{"compound": "4H-CSi", "system": "beryllium-on-silicon substitution complexed with a titanium-on-silicon substitution, on the hexagonal site of Si and the quasi-cubic site of Si, net spin 1 μB at charge -1 and 0 μB at charge -2", "method": "r²SCAN", "remark": "such values missed their lab check", "FWHM at 0 K of the luminescence from electron capture by a centre of charge -1 [eV]": 0.51}